| Formula | Space group | System | Functional | Remark | Result |
|---|---|---|---|---|---|
| Hf$_3$CuC | Cmcm | (110) face, 6.3 Å thin film | HSE12 | - | computed band gap 0.0 eV |
| Sc$_2$MoO$_6$ | P4$_2$/mnm | (001) face, 4.6 Å thin film | r2SCAN+D3(BJ)-ATM | - | computed band gap 2.2 eV |
| IrNiGe2Si2 | R-3m | As substituting for Ge, 1 in 8 | SevenNet-0 (machine-learned potential) | - | substitution energy E$_{sub}$ 0.0 eV |
| KLaIn$_2$Cl$_6$ | R3 | bromine dopant on a chlorine site (BrCl) (site 2 of 2), 1/18 substitution | MN15 | - | computed maximum bandgap in the neighbourhood of the Fermi energy 5.491 eV; computed electronic gap between occupied and empty levels 5.491 eV |
| 1T-TiS$_2$ | - | selenium dopant on a sulfur site (SeS), 1/18 substitution | r2SCAN | doubtful: it includes the strain energy of another functional's geometry | substitution energy E$_{sub}$ 0.3 eV |
| RhAl6Ge2 | P31m | neutral Rh-on-Ge antisite, 54-atom cell | HSE06 | - | DOS within ~0.4 eV of E$_F$ 0.220 states/eV per atom |
| CaLaCo$_4$ | F-43m | tantalum dopant on a calcium site (TaCa), 1/4 substitution | SOGGA | - | DOS within ~0.4 eV of E$_F$ 1.345 states/eV per atom; spin polarization near E$_F$ -41.01 %; net spin magnetization integrated over the cell 9.07 μB; largest atomic spin magnetic moment 0.801 μB |
| Mn4Co3Ni | P4/mmm | (110) surface, 8.0 Å film | PBEsol | - | DOS within ~0.2 eV of E$_F$ 1.107 states/eV per atom; largest atomic spin magnetic moment 3.473 μB |